Li2Hf2IrPtAlSn [I2_12_12_1] / DFT (r2SCAN) / magnetization M 0.00 μB/atom
Ca2Pd2O5 [Pnma] / DFT (r2SCAN) / magnetization M 0.00 μB/atom
WRu3 [Pmm2] / DFT (r2SCAN) / magnetization M 0.00 μB/atom
Mg2Ti(CN2)N2 [I-4m2] / r2SCAN+rVV10 / magnetization M 0.00 μB/atom
PtSn3O5 [Pm] / r2SCAN+rVV10 / magnetization M 0.00 μB/atom
A15 Mo3Si [Pm-3n] / DFT (r2SCAN) / magnetization M 0.00 μB/atom
MnCrF7 [P2_1/c] / r2SCAN+U+rVV10 (remark: the magnetic order is undecided) / magnetization M 0.00 μB/atom
BaMnSe2 [Pnma] / DFT (r2SCAN) / magnetization M 0.00 μB/atom
Be2(BO3)(NO3) [Pma2] / DFT (r2SCAN) / magnetization M 0.00 μB/atom
CrRhSn2 [Amm2] / DFT (r2SCAN) / magnetization M 0.06 μB/atom
SrTl2 [P6_3/mmc] / DFT (r2SCAN) / magnetization M 0.00 μB/atom
Ta2MoFe6 [P6_3mc] / DFT (r2SCAN) / magnetization M 1.58 μB/atom
La2CuCrO6 [P-1] / r2SCAN+U / magnetization M 0.00 μB/atom
NiTiSiO5 [P2_1/m] / r2SCAN+U (remark: the magnetic order is undecided) / magnetization M 0.25 μB/atom
LiAlO2 [I-42d] / DFT (r2SCAN) / magnetization M 0.00 μB/atom
Tl2MoSe4 [C2] / r2SCAN+rVV10 / magnetization M 0.00 μB/atom